DFT results

orthorhombic Pb₃Se₂Te (space group #71), (100) face, 4.5 Å thin film by PW91 -> calculated bandgap energy 1.20 eV
tetragonal lithium cyanamide (Li₂CN₂) (space group #139), (100) face, 5.6 Å thin film by PBE0@PBE -> calculated bandgap energy 5.10 eV
GaScO3 (space group C2/m) by DFT (PBE) -> calculated bandgap energy 3.32 eV
HfO2 (space group P42/nmc), (101) surface, 11.7 Å film by HSE06@PBE -> calculated bandgap energy 6.11 eV [measured: bulk HfO2 (phase not stated): band gap = 5.9 eV]